[HSE06+BSE] InTlCl6 [#5], -3.6% biaxial strain in the (001) plane, other dimensions held: binding energy of the first direct exciton = 1.254 eV, optical gap (lowest bright exciton) = 2.861 eV, RI at 589 nm (incl. excitons) = 2.076